Calculated properties

| formula | space group | case | method | remark | result |
|---|---|---|---|---|---|
| trigonal O6Ru2Sr | P-31m | +1.6% equibiaxial strain in (10-10) | HSE06 | - | volume per atom 13.8 Å³ per atom |
| TaW2N3 | R32 | - | LDA | - | density of states N(E) averaged over approximately EF ± 0.4 eV 0.430 states/eV per atom; ΔE_mix vs. P-6m2 WN and P-6m2 TaN -5.944 meV/atom |
| α-Ta2C | P-3m1 | +3.6% shear strain between [11-20] and [1-100] | HSE06 | doubtful | Fermi-surface average of vF 4.674 10⁵ m/s |
| monoclinic CaMgO6WY | Cm | - | MACE-MPA-0 (machine-learned potential) | - | volume per atom 13.0 Å³ per atom |
| monoclinic ordered In0.25Al0.75P0.5Sb0.5 | Cm | -2% equibiaxial strain in (001) | HSE06 | - | lattice parameter a 13.47 Å; cell parameter along the b axis 4.106 Å; unit cell dimension c 7.355 Å; ρ_calc 4.139 g/cm^3; average distance from each atom to its closest neighbor 2.449 Å; shortest Al–neighbor distance in the first coordination shell 2.350 Å |
| rhombohedral Al2BGaP4 | R3m | -1.2% equibiaxial strain in (0001) | GFN1-xTB (tight binding) | - | strain energy per atom 3.093 meV/atom; average in-plane stress (tensile positive) -2.182 GPa |
| rhombohedral CsIrSe2 | R3m | - | SevenNet-l3i5 (machine-learned potential) | - | bulk modulus B 59 GPa |
| tetragonal CuLiPd6Pt4 | I4/mmm | - | r2SCAN | without LO-TO splitting | highest Γ-point phonon frequency 409 cm^-1 |
| orthorhombic AuPt | Pmma | - | N12 | - | lowest q = 0 optical phonon frequency ν_opt (minus sign if imaginary) 54.31 cm^-1 |
| rhombohedral In2O6SnZn | R-3 | - | PBEsol | - | mh* (harmonic average over directions) 1.486 m_e; shear modulus (VRH average) 57.22 GPa; E_Hill 150.6 GPa; C11 251.2 GPa; C12 126.0 GPa |
| trigonal AlAsGaN | P3m1 | - | r2SCAN | - | ρ_calc 4.704 g/cm^3; average distance from each atom to its closest neighbor 2.110 Å; lattice parameter a 3.576 Å; unit cell dimension c 11.83 Å; average N-site bond length (4 nearest neighbors) 2.072 Å |
| orthorhombic Al5Ta3 | Fmm2 | - | SCAN | - | density of states N(E) averaged over approximately EF ± 0.2 eV 0.576 states/eV per atom |
| Ba2ZnAs2 | Ibam | - | PET-MAD-S 1.6+D3(BJ) (machine-learned potential) | - | ΔEf -1.19 eV/atom |
| rhombohedral Al3CuNbTi | R3m | - | PET-OMAD-S (machine-learned potential) | - | C44 88.70 GPa; Hill-averaged Poisson ratio 0.211; longitudinal sound speed in the polycrystalline material 6.894 km s⁻¹; polycrystalline transverse sound velocity 4.172 km s⁻¹; Debye temperature ΘD from the average sound velocity 558.6 K |
| rhombohedral ordered In0.2Sc0.2Al0.6N | R3m | cell parameters taken from InGaAl3N5 | PBEsol | without LO-TO splitting | highest Γ-point phonon frequency 850 cm^-1 |
| tetragonal ordered Sc0.5Al0.5N | P-4m2 | +2% equibiaxial strain in (001) | TASK | - | calculated bandgap energy 3.10 eV |
| CrC2 | P6/mmm | - | r2SCAN | not the ground state | lowest q = 0 optical phonon frequency ν_opt (minus sign if imaginary) -566.1 cm^-1 |
| monoclinic GaNbNi4 | C2/m | - | r2SCAN | - | ΔEf -0.25 eV/atom |
| triclinic BrCl5LuRb3 | P1 | - | HSE06 | - | calculated bandgap energy 5.96 eV |
| tetragonal CoRuScZr | P4mm | +2.4% equibiaxial strain in (100) | PET-OMat-S (machine-learned potential) | - | volume per atom 17.0 Å³ per atom |
| triclinic ordered Si0.75Ge0.25S1.5Se0.5 | P1 | - | r2SCAN | doubtful: it includes the strain energy of another functional's geometry | ΔEf -0.61 eV/atom |
| monoclinic Cs5F4H | C2/m | - | PBEsol | - | ΔEf -2.17 eV/atom |
| monoclinic ordered RbIn0.5Ga0.5S2 | P2/m | - | SCAN | - | average electron effective mass 0.29 m_e |
| rhombohedral ordered In0.125Ga0.375Al0.5Sb | R3m | - | MACE-MPA-0 (machine-learned potential) | - | volume per atom 30.6 Å³ per atom |
| LaFClI | R3m | +0.75% biaxial strain in the (0001) plane | rVV10 | without LO-TO splitting | highest Γ-point phonon frequency 286 cm^-1 |
| rhombohedral zinc selenide (ZnSe) | R3m | cell parameters taken from ZnS | r2SCAN | - | average distance from each atom to its closest neighbor 2.333 Å; average Se-site bond length (4 nearest neighbors) 2.334 Å |
| monoclinic BeMg2O3 | Cc | - | PBEsol | - | lowest q = 0 optical phonon frequency ν_opt (minus sign if imaginary) 149.4 cm^-1 |
| tetragonal CoFe2 | I4/mmm | under 8 GPa pressure | r²SCAN+rVV10 | - | magnetic moment per atom 2.44 Bohr magnetons per atom |
| monoclinic aluminum niobate (AlNbO4) | P2/c | - | PET-OMAD-S (machine-learned potential) | - | volume per atom 10.0 Å³ per atom |
| tetragonal RuTa2Zr | P4mm | - | LDA | - | volume per atom 16.9 Å³ per atom |
| NaAgIn2S2Te2 | C2 | - | r2SCAN | - | average In-site bond length (2 nearest neighbors) 2.506 Å |
| tetragonal Ag2CoCuN2Sr4 | I4/mmm | - | SevenNet-l3i5 (machine-learned potential) | without LO-TO splitting | highest Γ-point phonon frequency 658 cm^-1 |